Computed values

r2SCAN meta-GGA gives the (310) face of Y3AsS3 (I4_132) a specific surface energy of 0.71 J/m2.
r2SCAN meta-GGA predicts that Li2Zr3Ta2C4N2 (R-3m) has a calculated energy band gap of 0.00 eV.
r2SCAN+rVV10, without spin-orbit coupling, averaged at 300 K, over all directions predicts that K2Ba2MgHf2O5F6 (P4/nmm) has a ⟨mh*⟩ of 1.72 m0.
r2SCAN meta-GGA predicts that GaAl3P4 (P3m1) has a net magnetic moment μ of 0.00 μ_B/atom.
r2SCAN+rVV10 gives In2SbAs (P2_12_12_1) a net magnetic moment μ of 0.00 μ_B/atom.
G0W0 from r2SCAN (with r2SCAN's spin-orbit coupling added) gives Pb2LuTaO6 (P21/c) a calculated min. direct gap (G0W0, incl. SOC) of 3.92 eV and a calculated Eg,dir − Eg (G0W0+SOC) of 0.00 eV.
r2SCAN meta-GGA gives MoNi4Cu2Tl (I-4m2) a net magnetic moment μ of 0.00 μ_B/atom.
r2SCAN+rVV10 gives Sr2IrSi (Amm2) a shear modulus of elasticity of 23 GPa and a modulus of elasticity of 60 GPa.
RPA, on RPBE's structures predicts that the (010) face of PtRuTe4 (P2_1/c) (sites: 2) has a CO adsorption energy (RPA) of -1.53 eV.
r2SCAN+rVV10 predicts that the (11-2) face of Ac2MgTiS6 (P2_1/c) has a specific surface energy of 0.78 J/m2.
r2SCAN meta-GGA predicts that Cs2Cu3Se4 (Fmmm) has a bulk modulus B of 20 GPa.
r2SCAN meta-GGA gives ScH2I (P21/m) a theoretical density of 3.66 g/cm3 and a crystal binding energy relative to isolated atoms of 3.27 eV/atom.
r2SCAN meta-GGA gives the (11-20) face of RbCuAu4 (P-6m2) a work function Φ of 4.06 eV.
HSE06 hybrid DFT predicts that neodymium aluminate perovskite (R-3c) (remark: 4f levels left out) has a calculated direct gap Eg^dir of 5.79 eV.
learned potential, on a structure that it relaxed and DFT didn't gives the (11-20) face of RhPd4HgCd4 (R3m) a ΔE_H* (MLFF energy and relaxation, not DFT-relaxed) of -0.41 eV.
r2SCAN meta-GGA gives the (100) face of Ti4Os5Ge (P4/m) a specific surface energy of 2.71 J/m2.
r2SCAN meta-GGA gives CsNi4As2 (R-3m) an atomic volume of 18.0 Å³/atom.
r2SCAN meta-GGA predicts that the (10-13) face of Ni2In-type Zr2Al has a specific surface energy of 1.94 J/m2.
r2SCAN meta-GGA predicts that the (42-1) face of Li2Ta5Ru3Ir3Al2Sn3 (C2) (remark: may be polar) has a specific surface energy of 2.19 J/m2.
r2SCAN meta-GGA predicts that HfTaCo3Ga (Cmc21) has a theoretical density of 12.27 g/cm3, a ΔE vs. competing phases of 135 meV/atom, a crystal binding energy relative to isolated atoms of 5.47 eV/atom and a density of states at the Fermi energy of 0.86 per eV per atom.
r2SCAN+rVV10 predicts that silicon (Pbam) has a ΔHf of 0.04 eV/atom.
r2SCAN meta-GGA gives GaCr(BO3)2 (R-3) (remark: the magnetic order is undecided) a net magnetic moment μ of 0.30 μ_B/atom.
r2SCAN meta-GGA predicts that TaGeSb (P4/nmm) has an atomic volume of 19.1 Å³/atom.
HSE06 hybrid DFT predicts that UO2(SO4) (P21/c) has a calculated energy band gap of 4.19 eV.
r2SCAN+D4 gives HgMoO4 (C2/c) a shear modulus of elasticity of 35 GPa and a modulus of elasticity of 92 GPa.
r2SCAN meta-GGA gives SrPt (Fm-3m) an atomic volume of 28.6 Å³/atom.
r2SCAN meta-GGA predicts that Ti2AlO (P6_3/mmc) (no spin) has an atomic volume of 12.8 Å³/atom.
HSE06 with spin-orbit coupling gives Pb5La2S8 (C2/m) a difference between the direct and fundamental band gaps (HSE06+SOC) of 0.00 eV and a SOC-induced band gap narrowing (HSE06) of 0.85 eV.
r2SCAN meta-GGA predicts that Zr2FeCo5B2 (P4/mbm) has an atomic volume of 11.5 Å³/atom.
DD-r2SCANH with spin-orbit coupling predicts that Ta3Co3GaSiAs (C222) has a calculated energy band gap of 1.35 eV.
r2SCAN+DMFT at 600 K with a fixed double counting predicts that Mn6Fe4Ge5Si (Amm2) (double counting: fixed, kelvin: 600) has a magnetic-ion PDOS normalized to the total DOS at the poorer DMFT gap edge (0 when the gap is absent or determined by a wide band) of 0.00 %.
r2SCAN+rVV10 predicts that NaLiMgSiTe4 (Pc) has a theoretical density of 3.82 g/cm3, a ΔE vs. competing phases of 37 meV/atom and a crystal binding energy relative to isolated atoms of 3.15 eV/atom.